DFT results

crystal	system	method	remark	transition-state energy relative to that on the clean surface, both referenced to the gas phase [eV]
the reaction Ir(C2H4)2(acac)* → Ir(C2H4)(acac)* + C2H4* on Ir(111) precovered with 7.4 Si per nm²	1.61 nm² cell, acac: acetylacetonate	optB88-vdW//rev-vdW-DF2	the same calculation in rev-vdW-DF2 missed its lab check on clean surfaces' barriers; the surface itself rearranges; the clean surface's value is doubtful; it binds differently on the clean surface	-0.11